First-principles data

A neutral missing Pb atom (site 5 of 5) in monoclinic Pb7SnS6Se2 (P2/m) (periodic cell with 32 atoms) was studied in r²SCAN, where its average nearest-neighbor outward relaxation at the defect site equals 0.047 Å and its largest displacement magnitude among host-lattice atoms equals 0.165 Å. Within HSE, a neutral missing Hf atom in tetragonal Hf2RuGe2 (P4/mbm) (periodic cell with 30 atoms) is found to have a density of electronic states g(E) within roughly 0.4 eV on either side of the Fermi level of 0.361 states/eV per atom. β-Be3N2 was studied in GGA-PBEsol, where its formation energy from the elements equals -1.12 eV/atom. Experimentally, it has a formation enthalpy of -136.5 kcal/mol (β, hexagonal, 298 K). triclinic Cs2Hg3Sn2S8 (P-1) was studied in GGA-PBEsol, where its atomic volume equals 29.0 Å³/atom. tetragonal Sr2AgAu5Ga8 (I4mm) was studied in r²SCAN (remark: doubtful: it includes the strain energy of another functional's geometry), where its formation energy referenced to the P4/mmm phases of SrAg3Ga4 and SrAu3Ga4 equals -1.728 meV per atom. A neutral Sc-on-Ge antisite defect in rhombohedral Sc2GeTe (R-3m) (relative to the pure elements, supercell of 28 atoms) was studied in GGA-PBEsol, where its formation energy equals 3.72 eV. Within DFT-LDA, the orthorhombic Pt4Pd3 (100) surface (Immm) (5.5 Å thick layer) is found to have a calculated band-gap energy of 0.00 eV. A neutral Al-on-Sr antisite (16-fold site) in Sr3Pd7Al2 (C2/m) (36-atom cell) was studied in GGA-PBEsol, where its density of electronic states g(E) within roughly 0.4 eV on either side of the Fermi level equals 0.393 states/eV per atom. the rhombohedral Li4SrBi2 (11-20) surface (R-3m) (4.8 Å thick layer) was studied in HSE, where its average nearest-neighbor distance ⟨d_NN⟩ equals 2.806 Å, its film thickness measured between the outermost atomic centers equals 2.708 Å and its minimum interatomic distance equals 2.700 Å. Within DFT-LDA, Na substituting for Y in M-YTaO4 (C2/c) (1 in 4) is found to have a net magnetic moment of the simulation cell (spin only) of 1.992 Bohr magnetons and a largest atomic spin magnetic moment of 0.468 Bohr magnetons. Within PET-OMAD-S (machine-learned potential), the (100) surface of Y2GaSi2 (Immm) (6.0 Å film) is found to have a surface energy σ of 1.33 J/m². A Li atom occupying a Hg lattice site (site 6 of 7) in monoclinic Hg7Se3Te4 (Cm) (substituted fraction x = 1/21) was studied in r2SCAN+SOC (remark: doubtful: it includes the strain energy of another functional's geometry), where its energy of substitution equals -1.32 eV.